DFT results

r²SCAN-L gives AuCaSb (space group P63mc, hexagonal) (+0.8% biaxial strain in the (10-10) plane) (remark: doubtful: the average over energy may be far from the value at the Fermi level itself, and can even change the other way) a density of states within about 0.2 eV of the Fermi energy of 0.036 states/eV per atom.